DFT results

* P on Si's site near the interface of HfO2/SiO2 on Si(001), 2.1 Å into the Si from interface 1, the upper (001) face of Si against SiO2: r²SCAN (remark: one site in one model; shallow levels aren't counted; includes a wider rearrangement of the stack) stable charge with the Fermi level at the VBM of Si 1 e, stable charge with the Fermi level at the CBM of Si 0.00 e
* Pt_Si + H near the SiO₂/Si(001) interface (model 3), 3.4 Å into the Si from interface 1: HISS (remark: one site in one model; shallow levels aren't counted; the passivant doesn't stay bonded at the defect) stable charge with the Fermi level at the VBM of Si 1 e, stable charge with the Fermi level at the CBM of Si -1 e